Task: estimate the HSE06+SOC result for holes in ScAlTeO6 (space group P-31c).
Answer: thermopower at 600 K for a doping level of 1e+18 cm⁻³ 841 μV K⁻¹, thermopower at 600 K for a doping level of 1e+19 cm⁻³ 643 μV K⁻¹, thermopower at 600 K for a doping level of 1e+20 cm⁻³ 445 μV K⁻¹ and thermopower at 600 K for a doping level of 1e+21 cm⁻³ 250 μV K⁻¹

Task: estimate the r2SCAN+SOC result for p-type transport in Sr5CaO6 (strontium calcium oxide) (space group C2/m, no. 12).
Answer: thermopower at 600 K for a doping level of 1e+18 cm⁻³ 826 μV K⁻¹, thermopower at 600 K for a doping level of 1e+19 cm⁻³ 628 μV K⁻¹, thermopower at 600 K for a doping level of 1e+20 cm⁻³ 431 μV K⁻¹ and thermopower at 600 K for a doping level of 1e+21 cm⁻³ 240 μV K⁻¹

Task: estimate the r2SCAN+SOC result for electron carriers in ZnSnAsP (space group Cc, no. 9) (remark: The undoped crystal's own electrons and holes change the coefficient by 10 μV/K or more up to 10¹⁸ per cm³ at 900 K, and the second set's often at heavier doping and lower temperature too. Those values hang on the gap, and on giving electrons and holes the same relaxation time. r2SCAN usually makes a gap too narrow. HSE06 gives these bands a gap of 1.14 eV).
Answer: thermopower at 600 K for a doping level of 1e+18 cm⁻³ -257 μV K⁻¹, thermopower at 600 K for a doping level of 1e+19 cm⁻³ -130 μV K⁻¹ and thermopower at 600 K for a doping level of 1e+20 cm⁻³ -136 μV K⁻¹

Q: What does r2SCAN+SOC give for p-type transport in potassium aluminum molybdate (space group P-3m1, no. 164)?
A: The thermopower at 600 K for a doping level of 1e+18 cm⁻³ is 783 μV K⁻¹, the thermopower at 600 K for a doping level of 1e+19 cm⁻³ is 585 μV K⁻¹, the thermopower at 600 K for a doping level of 1e+20 cm⁻³ is 388 μV K⁻¹ and the thermopower at 600 K for a doping level of 1e+21 cm⁻³ is 203 μV K⁻¹.

Task: estimate the HSE06+SOC result for electron carriers in CuAuAl2O4 (copper gold aluminum oxide) (space group P-6m2, no. 187).
Answer: thermopower at 600 K for a doping level of 1e+18 cm⁻³ -577 μV K⁻¹, thermopower at 600 K for a doping level of 1e+19 cm⁻³ -380 μV K⁻¹, thermopower at 600 K for a doping level of 1e+20 cm⁻³ -195 μV K⁻¹ and thermopower at 600 K for a doping level of 1e+21 cm⁻³ -90 μV K⁻¹

Task: estimate the HSE06+SOC result for electron carriers in TaNiP (tantalum nickel phosphide) (space group Pnma, no. 62).
Answer: thermopower at 600 K for a doping level of 1e+18 cm⁻³ 17 μV K⁻¹, thermopower at 600 K for a doping level of 1e+19 cm⁻³ 15 μV K⁻¹, thermopower at 600 K for a doping level of 1e+20 cm⁻³ -5 μV K⁻¹ and thermopower at 600 K for a doping level of 1e+21 cm⁻³ -69 μV K⁻¹

Task: estimate the r2SCAN+SOC result for electron carriers in SrLaAuS3 (strontium lanthanum gold sulfide) (space group Cmcm, no. 63).
Answer: thermopower at 600 K for a doping level of 1e+18 cm⁻³ -473 μV K⁻¹, thermopower at 600 K for a doping level of 1e+19 cm⁻³ -285 μV K⁻¹, thermopower at 600 K for a doping level of 1e+20 cm⁻³ -152 μV K⁻¹ and thermopower at 600 K for a doping level of 1e+21 cm⁻³ -75 μV K⁻¹

Q: What does HSE06+SOC give for p-type transport in Y6SeO12 (space group R-3, no. 148)?
A: The thermopower at 600 K for a doping level of 1e+18 cm⁻³ is 822 μV K⁻¹, the thermopower at 600 K for a doping level of 1e+19 cm⁻³ is 623 μV K⁻¹, the thermopower at 600 K for a doping level of 1e+20 cm⁻³ is 425 μV K⁻¹ and the thermopower at 600 K for a doping level of 1e+21 cm⁻³ is 228 μV K⁻¹.

Task: estimate the HSE06+SOC result for electron carriers in half-Heusler ScPtSb.
Answer: thermopower at 600 K for a doping level of 1e+18 cm⁻³ -698 μV K⁻¹, thermopower at 600 K for a doping level of 1e+19 cm⁻³ -511 μV K⁻¹, thermopower at 600 K for a doping level of 1e+20 cm⁻³ -314 μV K⁻¹ and thermopower at 600 K for a doping level of 1e+21 cm⁻³ -132 μV K⁻¹

Task: estimate the HSE06+SOC result for electron carriers in barium gallate (space group P6322, no. 182).
Answer: thermopower at 600 K for a doping level of 1e+18 cm⁻³ -461 μV K⁻¹, thermopower at 600 K for a doping level of 1e+19 cm⁻³ -267 μV K⁻¹ and thermopower at 600 K for a doping level of 1e+20 cm⁻³ -101 μV K⁻¹

Task: estimate the HSE06+SOC result for electrons in BaLa2O4 (space group Pnma).
Answer: thermopower at 600 K for a doping level of 1e+18 cm⁻³ -562 μV K⁻¹, thermopower at 600 K for a doping level of 1e+19 cm⁻³ -365 μV K⁻¹, thermopower at 600 K for a doping level of 1e+20 cm⁻³ -178 μV K⁻¹ and thermopower at 600 K for a doping level of 1e+21 cm⁻³ -43 μV K⁻¹

Task: estimate the r2SCAN+SOC result for electrons in Li2Nb4O11 (space group C2/m).
Answer: thermopower at 600 K for a doping level of 1e+18 cm⁻³ -676 μV K⁻¹, thermopower at 600 K for a doping level of 1e+19 cm⁻³ -478 μV K⁻¹, thermopower at 600 K for a doping level of 1e+20 cm⁻³ -280 μV K⁻¹ and thermopower at 600 K for a doping level of 1e+21 cm⁻³ -85 μV K⁻¹

Task: estimate the HSE06+SOC result for electron carriers in PtSeS (space group P3m1, no. 156).
Answer: thermopower at 600 K for a doping level of 1e+18 cm⁻³ -598 μV K⁻¹, thermopower at 600 K for a doping level of 1e+19 cm⁻³ -465 μV K⁻¹, thermopower at 600 K for a doping level of 1e+20 cm⁻³ -279 μV K⁻¹ and thermopower at 600 K for a doping level of 1e+21 cm⁻³ -136 μV K⁻¹

Task: estimate the r2SCAN+SOC result for p-type transport in RbCuC2 (rubidium copper carbide) (space group P42/mmc, no. 131).
Answer: thermopower at 600 K for a doping level of 1e+18 cm⁻³ 814 μV K⁻¹, thermopower at 600 K for a doping level of 1e+19 cm⁻³ 616 μV K⁻¹, thermopower at 600 K for a doping level of 1e+20 cm⁻³ 417 μV K⁻¹ and thermopower at 600 K for a doping level of 1e+21 cm⁻³ 219 μV K⁻¹

Q: What does HSE06+SOC give for p-type transport in YTOS (space group I4/mmm, no. 139)?
A: The thermopower at 600 K for a doping level of 1e+18 cm⁻³ is 607 μV K⁻¹, the thermopower at 600 K for a doping level of 1e+19 cm⁻³ is 410 μV K⁻¹, the thermopower at 600 K for a doping level of 1e+20 cm⁻³ is 223 μV K⁻¹ and the thermopower at 600 K for a doping level of 1e+21 cm⁻³ is 107 μV K⁻¹.

Task: estimate the r2SCAN+SOC result for electron carriers in alpha-antimony tetroxide.
Answer: thermopower at 600 K for a doping level of 1e+18 cm⁻³ -610 μV K⁻¹, thermopower at 600 K for a doping level of 1e+19 cm⁻³ -412 μV K⁻¹, thermopower at 600 K for a doping level of 1e+20 cm⁻³ -219 μV K⁻¹ and thermopower at 600 K for a doping level of 1e+21 cm⁻³ -64 μV K⁻¹

Task: estimate the r2SCAN+SOC result for electrons in TiAs2O7 (space group C2/c).
Answer: thermopower at 600 K for a doping level of 1e+18 cm⁻³ -735 μV K⁻¹, thermopower at 600 K for a doping level of 1e+19 cm⁻³ -537 μV K⁻¹, thermopower at 600 K for a doping level of 1e+20 cm⁻³ -342 μV K⁻¹ and thermopower at 600 K for a doping level of 1e+21 cm⁻³ -164 μV K⁻¹

Q: What does r2SCAN+SOC give for p-type transport in TlLuTe2 (thallium lutetium telluride) (space group R-3m, no. 166) (remark: The undoped crystal's own electrons and holes change the coefficient by 10 μV/K or more up to 10¹⁸ per cm³ at 900 K, and the second set's often at heavier doping and lower temperature too. Those values hang on the gap, and on giving electrons and holes the same relaxation time. r2SCAN usually makes a gap too narrow. HSE06 gives these bands a gap of 0.79 eV)?
A: The thermopower at 600 K for a doping level of 1e+18 cm⁻³ is 372 μV K⁻¹, the thermopower at 600 K for a doping level of 1e+19 cm⁻³ is 192 μV K⁻¹ and the thermopower at 600 K for a doping level of 1e+20 cm⁻³ is 66 μV K⁻¹.

Q: What does r2SCAN+SOC give for electrons in Sr2ScTaS6 (space group P21/c) (remark: The undoped crystal's own electrons and holes change the coefficient by 10 μV/K or more up to 10¹⁸ per cm³ at 900 K, and the second set's often at heavier doping and lower temperature too. Those values hang on the gap, and on giving electrons and holes the same relaxation time. r2SCAN usually makes a gap too narrow. HSE06 gives these bands a gap of 1.62 eV)?
A: The thermopower at 600 K for a doping level of 1e+18 cm⁻³ is -656 μV K⁻¹, the thermopower at 600 K for a doping level of 1e+19 cm⁻³ is -458 μV K⁻¹, the thermopower at 600 K for a doping level of 1e+20 cm⁻³ is -265 μV K⁻¹ and the thermopower at 600 K for a doping level of 1e+21 cm⁻³ is -92 μV K⁻¹.

Q: What does r2SCAN+SOC give for p-type transport in Cd3Se2S (space group Cc, no. 9)?
A: The thermopower at 600 K for a doping level of 1e+18 cm⁻³ is 632 μV K⁻¹, the thermopower at 600 K for a doping level of 1e+19 cm⁻³ is 435 μV K⁻¹, the thermopower at 600 K for a doping level of 1e+20 cm⁻³ is 246 μV K⁻¹ and the thermopower at 600 K for a doping level of 1e+21 cm⁻³ is 104 μV K⁻¹.

Q: What does r2SCAN+SOC give for holes in Sr3Te4O11 (space group P-1) (remark: The holes are so heavy that they may hop rather than move in bands, which the calculation assumes)?
A: The thermopower at 600 K for a doping level of 1e+18 cm⁻³ is 762 μV K⁻¹, the thermopower at 600 K for a doping level of 1e+19 cm⁻³ is 563 μV K⁻¹, the thermopower at 600 K for a doping level of 1e+20 cm⁻³ is 364 μV K⁻¹ and the thermopower at 600 K for a doping level of 1e+21 cm⁻³ is 161 μV K⁻¹.

Q: What does r2SCAN+SOC give for electrons in (H3O)2ZrF6 (space group C2/c) (remark: The electrons are so heavy that they may hop rather than move in bands, which the calculation assumes)?
A: The thermopower at 600 K for a doping level of 1e+18 cm⁻³ is -849 μV K⁻¹, the thermopower at 600 K for a doping level of 1e+19 cm⁻³ is -651 μV K⁻¹, the thermopower at 600 K for a doping level of 1e+20 cm⁻³ is -452 μV K⁻¹ and the thermopower at 600 K for a doping level of 1e+21 cm⁻³ is -250 μV K⁻¹.

Task: estimate the HSE06+SOC result for p-type transport in 3R-tungsten diselenide.
Answer: thermopower at 600 K for a doping level of 1e+18 cm⁻³ 614 μV K⁻¹, thermopower at 600 K for a doping level of 1e+19 cm⁻³ 416 μV K⁻¹, thermopower at 600 K for a doping level of 1e+20 cm⁻³ 226 μV K⁻¹ and thermopower at 600 K for a doping level of 1e+21 cm⁻³ 64 μV K⁻¹

Task: estimate the r2SCAN+SOC result for electron carriers in In4AsP3 (space group Amm2, no. 38).
Answer: thermopower at 600 K for a doping level of 1e+18 cm⁻³ -244 μV K⁻¹ and thermopower at 600 K for a doping level of 1e+19 cm⁻³ -96 μV K⁻¹

Task: estimate the HSE result for electron carriers in scheelite-type samarium arsenate.
Answer: thermopower at 600 K for a doping level of 1e+18 cm⁻³ -604 μV K⁻¹, thermopower at 600 K for a doping level of 1e+19 cm⁻³ -412 μV K⁻¹, thermopower at 600 K for a doping level of 1e+20 cm⁻³ -254 μV K⁻¹ and thermopower at 600 K for a doping level of 1e+21 cm⁻³ -134 μV K⁻¹

Task: estimate the r2SCAN+SOC result for p-type transport in HgCdTe2 (mercury cadmium telluride) (space group P3m1, no. 156) (remark: The undoped crystal's own electrons and holes change the coefficient by 10 μV/K or more up to 10¹⁹ per cm³ at 300 K, up to 10¹⁹ at 600 K and up to 10²⁰ at 900 K, and the second set's often at heavier doping and lower temperature too. Those values, of which some even have their sign reversed, hang on the gap, and on giving electrons and holes the same relaxation time. r2SCAN usually makes a gap too narrow. HSE06 gives these bands a gap of 0.34 eV).
Answer: thermopower at 600 K for a doping level of 1e+18 cm⁻³ -71 μV K⁻¹, thermopower at 600 K for a doping level of 1e+19 cm⁻³ 127 μV K⁻¹, thermopower at 600 K for a doping level of 1e+20 cm⁻³ 167 μV K⁻¹ and thermopower at 600 K for a doping level of 1e+21 cm⁻³ 51 μV K⁻¹

Q: What does HSE06+SOC give for holes in Hf2TiNi2Pd2As4 (space group Pm)?
A: The thermopower at 600 K for a doping level of 1e+18 cm⁻³ is 1 μV K⁻¹, the thermopower at 600 K for a doping level of 1e+19 cm⁻³ is 2 μV K⁻¹, the thermopower at 600 K for a doping level of 1e+20 cm⁻³ is 14 μV K⁻¹ and the thermopower at 600 K for a doping level of 1e+21 cm⁻³ is 43 μV K⁻¹.

Task: estimate the HSE06+SOC result for electron carriers in C5H5N2NaO4 (space group P-1, no. 2) (remark: The electrons are so heavy that they may hop rather than move in bands, which the calculation assumes).
Answer: thermopower at 600 K for a doping level of 1e+18 cm⁻³ -771 μV K⁻¹, thermopower at 600 K for a doping level of 1e+19 cm⁻³ -573 μV K⁻¹, thermopower at 600 K for a doping level of 1e+20 cm⁻³ -374 μV K⁻¹ and thermopower at 600 K for a doping level of 1e+21 cm⁻³ -173 μV K⁻¹

Task: estimate the HSE06+SOC result for holes in Mg2SeS (space group R-3m).
Answer: thermopower at 600 K for a doping level of 1e+18 cm⁻³ 591 μV K⁻¹, thermopower at 600 K for a doping level of 1e+19 cm⁻³ 394 μV K⁻¹, thermopower at 600 K for a doping level of 1e+20 cm⁻³ 213 μV K⁻¹ and thermopower at 600 K for a doping level of 1e+21 cm⁻³ 91 μV K⁻¹

Q: What does HSE06+SOC give for electron carriers in scheelite-type hafnium silicate?
A: The thermopower at 600 K for a doping level of 1e+18 cm⁻³ is -832 μV K⁻¹, the thermopower at 600 K for a doping level of 1e+19 cm⁻³ is -633 μV K⁻¹, the thermopower at 600 K for a doping level of 1e+20 cm⁻³ is -435 μV K⁻¹ and the thermopower at 600 K for a doping level of 1e+21 cm⁻³ is -236 μV K⁻¹.

Q: What does HSE06+SOC give for p-type transport in Ba2HfZrS6 (barium hafnium zirconium sulfide) (space group Fm-3m, no. 225)?
A: The thermopower at 600 K for a doping level of 1e+18 cm⁻³ is 712 μV K⁻¹, the thermopower at 600 K for a doping level of 1e+19 cm⁻³ is 514 μV K⁻¹, the thermopower at 600 K for a doping level of 1e+20 cm⁻³ is 318 μV K⁻¹ and the thermopower at 600 K for a doping level of 1e+21 cm⁻³ is 135 μV K⁻¹.

Task: estimate the r2SCAN+SOC result for p-type transport in MgB2C2 (space group Cmce, no. 64) (remark: The undoped crystal's own electrons and holes change the coefficient by 10 μV/K or more up to 10¹⁸ per cm³ at 900 K, and the second set's often at heavier doping and lower temperature too. Those values hang on the gap, and on giving electrons and holes the same relaxation time. r2SCAN usually makes a gap too narrow. HSE06 gives these bands a gap of 1.85 eV).
Answer: thermopower at 600 K for a doping level of 1e+18 cm⁻³ 691 μV K⁻¹, thermopower at 600 K for a doping level of 1e+19 cm⁻³ 493 μV K⁻¹, thermopower at 600 K for a doping level of 1e+20 cm⁻³ 300 μV K⁻¹ and thermopower at 600 K for a doping level of 1e+21 cm⁻³ 133 μV K⁻¹